Computed values

## V2MoGe2Si4 in C2, at 6 GPa
r2SCAN results
reflectivity at 589 nm: 50.82 %
RI at 589 nm: 4.675
RI at 193 nm: 2.458
extinction coefficient at 193 nm: 3.836

## rutile RuO2, applied [100]–[001] shear of +2.25%
PBEsol results
reflectivity at 589 nm: 42.05 %
RI at 589 nm: 0.698
extinction coefficient at 589 nm: 1.391
RI at 193 nm: 2.275
extinction coefficient at 193 nm: 1.276

## Hg3BiI3 in Pm
PBEsol results
reflectivity at 589 nm: 34.87 %
RI at 589 nm: 3.189
extinction coefficient at 589 nm: 1.427
RI at 193 nm: 1.488
extinction coefficient at 193 nm: 1.724

## Al4B2N2As3P in P1, pressurized to 15 GPa
PBEsol results
reflectivity at 589 nm: 32.43 %
RI at 589 nm: 3.622
extinction coefficient at 589 nm: 0.277
RI at 193 nm: 2.144
extinction coefficient at 193 nm: 2.661

## CdPb3SSe3 in Immm, Imm2 order with 42% unlike pairs
PBEsol results
reflectivity at 589 nm: 53.14 %
RI at 589 nm: 5.351
extinction coefficient at 589 nm: 2.311
RI at 193 nm: 1.188
extinction coefficient at 193 nm: 1.564

## Th2NiSnN2As2 in P-4m2
r2SCAN results
reflectivity at 589 nm: 41.07 %
RI at 589 nm: 4.136
extinction coefficient at 589 nm: 1.302
RI at 193 nm: 1.328
extinction coefficient at 193 nm: 2.464

## MgZn3Se2Te2 in Cmmm, cell parameters taken from MgCd3Se2Te2
BEEF-vdW results
reflectivity at 589 nm: 46.16 %
RI at 589 nm: 4.224
extinction coefficient at 589 nm: 2.022
RI at 193 nm: 1.272
extinction coefficient at 193 nm: 1.753

## AlB2N2As in P3m1
OFR2 results
reflectivity at 589 nm: 22.30 %
RI at 589 nm: 2.788
extinction coefficient at 589 nm: 0.046
RI at 193 nm: 3.275
extinction coefficient at 193 nm: 1.583

## TiCu6Al in Pmm2
r2SCAN-L results
reflectivity at 589 nm: 54.93 %
RI at 589 nm: 3.594
extinction coefficient at 589 nm: 3.285
RI at 193 nm: 1.151
extinction coefficient at 193 nm: 2.099

## Nb5Mo4Co in P4/mmm
PBEsol results
reflectivity at 589 nm: 62.19 %
RI at 589 nm: 3.077
extinction coefficient at 589 nm: 3.992
RI at 193 nm: 0.865
extinction coefficient at 193 nm: 3.020

## Ti2OF5 in Imm2
r2SCAN results
reflectivity at 589 nm: 2.087 %
RI at 589 nm: 1.247
extinction coefficient at 589 nm: 0.213
RI at 193 nm: 1.714

## Ba2BiTaO6 in R-3
G0W0+BSE results
reflectivity at 589 nm: 17.84 %
RI at 589 nm: 2.463